1. W in Pm-3n, Ru migration by the vacancy mechanism, on W's site, paired with a vacancy of W: optB86b-vdW on r²SCAN geometries (remark: not checked against measurements) migration barrier (in all three dimensions) 2.96 eV, top of the highest hop in which the guest moves (above the lowest guest-vacancy pair) 2.94 eV, solute-vacancy binding energy (positive if they attract) 0.17 eV
2. clean ZnO(10-10) (wurtzite), reaction WF6 → WF5* + F* (dissociative adsorption), 1.34 nm² simulation cell: transition-state theory on HSE06-D3(BJ)//r²SCAN+rVV10 (remark: r2SCAN+rVV10 missed its lab check on barriers) log10 of the rate constant of crossing the barrier in s⁻¹ (from the adsorbed state, 100 °C) 8.9, log10 of the rate constant of crossing the barrier in s⁻¹ (from the adsorbed state, 200 °C) 9.8, log10 of the rate constant of crossing the barrier in s⁻¹ (from the adsorbed state, 300 °C) 10.4, log10 of the rate constant of crossing the barrier in s⁻¹ (from the adsorbed state, 400 °C) 10.8
3. H interstitial in amorphous In-Ga-Zn-O (In:Ga:Zn = 2:3:1), simulation cell of 174 atoms, sample ID 6: DD-PBE0 + transition-state theory with r²SCAN prefactors (remark: a learned potential made the glass; the activation energy is too high, to judge by measurements) log10 of the defect's diffusivity in cm²/s (at 100 °C, Fermi level at the conduction band minimum, with trapping at charge -1) -26.0, log10 of the defect's diffusivity in cm²/s (at 200 °C, Fermi level at the conduction band minimum, with trapping at charge -1) -21.0, log10 of the defect's diffusivity in cm²/s (at 300 °C, Fermi level at the conduction band minimum, with trapping at charge -1) -17.6, log10 of the defect's diffusivity in cm²/s (at 400 °C, Fermi level at the conduction band minimum, with trapping at charge -1) -15.2
4. amorphous 1:3:2 indium-gallium-zinc oxide, O atom (neighbours Ga at 1.80 Å (which has 4 O), Ga at 1.83 Å (4 O), Ga at 2.34 Å (5 O); 2.99 Å from the defect) at an O vacancy (charge +2; the missing O was bonded to 1 Ga and 2 Zn; nearest metals Zn at 2.4 Å, Zn at 2.6 Å, Ga at 2.8 Å, Ga at 3.4 Å and Ga at 3.4 Å): r²SCAN with a full core hole (remark: such values missed their lab check; a learned potential made the glass) shift of the onset of the O K-edge absorption (relative to the same atom without the defect) -1.23 eV, shift of the centroid of the O K-edge absorption (relative to the same atom without the defect) 0.01 eV